DFT results

According to r²SCAN, the (112) surface of PbS2 (space group I4/mcm) has a surface energy σ of 0.26 J m⁻².
According to GGA-PBEsol, AgBO5SiZn (space group I-4) has an average volume per atom of 15.2 Å3/atom.
At the r2SCAN+U level, Ca5V3O13 (space group P-1) shows a ΔHf of -2.96 eV/atom.
According to r2SCAN+rVV10, GeHg2Se2Te2 (space group C2) has an average volume per atom of 29.6 Å3/atom.